{"compound": "Ti3MoGe8", "space_group": "Pm", "method": "r²SCAN", "average bond length from Ti to its 9 closest atoms [Å]": 2.746, "average bond length from Mo to its 9 closest atoms [Å]": 2.664}